First-principles data

Crystal & System & Method & Remark & Result \\
\hline
in-diffusion of O at N-terminated ε-TaN(10$\bar{1}$1) & most weakly bound O adatom at a coverage of 9.5 atoms/nm² (8 per cell), the rest remaining adsorbed, from its most stable surface site to its most stable subsurface site within 2.15 Å of the surface & RPBE on rescaled rev-vdW-DF2 geometries & not checked against measurements; the layer reconstructs the surface, and other reconstructions may be lower; metastable, as a structure with a displaced host atom lies lower; the highest saddle may be that of a move along the surface; the saddle leads to a state with a displaced host atom & overall classical barrier height (ZPE excluded) 2.07 eV \\
hydroxylated α-Al2O3(0001), with 15.3 bridging OH per nm² & reaction O-H* + Sb(NMe2)3 → O-Sb(NMe2)2* + HNMe2 (first ligand exchange), 1.37 nm² cell & HSE06-D3(BJ)//r2SCAN+rVV10 & r2SCAN+rVV10 missed its lab check on barriers; includes a rearrangement after desorption & energetic span δE, max(E$_j$ − E$_i$) with state j after state i, desorption included 0.74 eV \\
fluorinated ($\bar{1}$11) surface of monoclinic HfO$_2$ with 18.3 F atoms per nm² & ligand transfer F* + TiCl4 → Cl* + TiFCl3, which hands Cl to a top Hf atom (originally bonded to 5 F and 3 O; already with 2 Cl in place of as many F; already 2.8 Å from its original site), surface unit cell of 1.31 nm² & r2SCAN+rVV10 & this method missed its lab check on barriers; a higher saddle may lie on the way; a ligand has nearly transferred in the adsorbed state; a lower path may exist; a more strongly bound state lies off this path; includes a rearrangement after desorption; the barrier may be largely the molecule's release from another site; the starting surface has a lower form; the surface is metastable, as it has a lower form & highest overall barrier between any state and a later state, with the desorption step counted 1.54 eV \\
diffusion of subsurface H toward the Sc-terminated ScSi(010) surface & c < a < b setting, H overlayer of 10.3 nm⁻² (6/cell), least-bound adatom moving from its lowest-energy site at 2.15–4.3 Å depth to its lowest-energy site at ≤ 2.15 Å, the rest remaining on the surface & RPBE on rescaled rev-vdW-DF2 geometries & not checked against measurements & overall classical barrier height (ZPE excluded) 0.82 eV \\
(101) surface of α-cristobalite SiO$_2$ with 4.9 Q³ silanols per nm² & reaction O-H* + Ta(OEt)5 → O-Ta(OEt)4* + EtOH (first ligand exchange), 1.63 nm² surface cell & rev-vdW-DF2//r2SCAN+rVV10 & r2SCAN+rVV10 missed its lab check on barriers; the path ends above the lowest product, and the step's own rise may be far lower & overall barrier height including desorption, max(E$_j$ − E$_i$) over all states i and later states j 1.08 eV \\
out-diffusion of C toward the Al-terminated γ-TiAl(110) surface & indices of the four-atom cell, 1.5 C atoms/nm², from its most stable site up to 2.15 Å deep to that on the surface & RPBE on rescaled rev-vdW-DF2 geometries & not checked against measurements & overall classical barrier height (ZPE excluded) 2.23 eV \\
(100) LiF & ligand transfer F* + Hhfac → hfac* + HF, which hands hfac to a top Li atom (originally bonded to 5 F), surface unit cell of 1.18 nm² & HSE06-D3(BJ)//r2SCAN+rVV10 & r2SCAN+rVV10 missed its lab check on barriers; a higher saddle may lie on the way; a lower path may exist; no saddle was found; the barrier may be largely the molecule's release from another site; the product has a lower form & highest overall barrier between any state and a later state, with the desorption step counted 1.75 eV \\
nitrogen ingress at the θ-CuAl$_2$(001) surface with Al termination & N coverage 5.5 nm⁻² (4 per cell), least strongly bound atom, lowest-energy subsurface site at depth ≤ 2.15 Å → lowest-energy site at depth 2.15–5 Å, others stay on the surface & RPBE on rescaled rev-vdW-DF2 geometries & not checked against measurements; a whole plane shifted sideways, so it may depend on the slab's size & overall classical barrier height (ZPE excluded) 0.92 eV \\